Q: What does LDA give for Ag$_3$NaS$_4$Ti in P$\bar{4}$3m, No. 215?
A: The formation energy is -0.78 eV/atom.

Q: What does LDA give for AsBi$_3$S$_6$ in R3m, No. 160?
A: The formation energy is -0.32 eV/atom.

Q: What does r2SCAN give for NbTi2C2N in P3m1?
A: The formation energy is -1.19 eV/atom.

Task: estimate the r2SCAN result for MgS$_4$Sr in I222, No. 23.
Answer: formation energy -1.27 eV/atom

Q: What does PBEsol give for N$_6$NbTi$_2$W$_3$ in R3, No. 146?
A: The formation energy is -1.02 eV/atom.

Q: What does r2SCAN give for Nb2AlC in R-3m?
A: The formation energy is -0.51 eV/atom.

Q: What does r²SCAN+D3(BJ)-ATM give for Sr2SnO4 in Cmce?
A: The formation energy is -2.70 eV/atom.

Task: estimate the PET-OMat-S (machine-learned potential) result for TiNbGeSi$_3$ in C2.
Answer: formation energy -0.49 eV/atom

Task: estimate the r²SCAN+D4+SOC result for ordered In$_{0.2}$Ga$_{0.4}$Al$_{0.4}$Sb in R3m, No. 160 (remark: doubtful: it includes the strain energy of another functional's geometry).
Answer: formation energy -0.21 eV/atom

Task: estimate the OFR2 result for Au$_3$Hf$_2$Li in P4mm, No. 99.
Answer: formation energy -0.43 eV/atom

Q: What does PET-OMAD-S (machine-learned potential) give for Mg2AuAg in Fm-3m (started as Fm-3m)?
A: The formation energy is -0.44 eV/atom.

Task: estimate the HSE06 result for Ag2CuSiSSe3 in Cm (remark: doubtful: it includes the strain energy of another functional's geometry).
Answer: formation energy -0.31 eV/atom

Q: What does r2SCAN give for MgCd2SnO4 in R3m?
A: The formation energy is -1.43 eV/atom.

Task: estimate the TPSS result for Cs2BaSrF6 in Fm-3m (remark: doubtful: it includes the strain energy of another functional's geometry).
Answer: formation energy -3.38 eV/atom

Q: What does HSE06 give for ordered Hg$_{0.5}$Zn$_{0.5}$SnTe$_2$ in C2/m, No. 12?
A: The formation energy is -0.21 eV/atom.

Q: What does PET-MAD-S 1.6+D3(BJ) (machine-learned potential) give for ordered In$_{0.6}$Ga$_{0.4}$Sb in Cm, No. 8?
A: The formation energy is -0.20 eV/atom.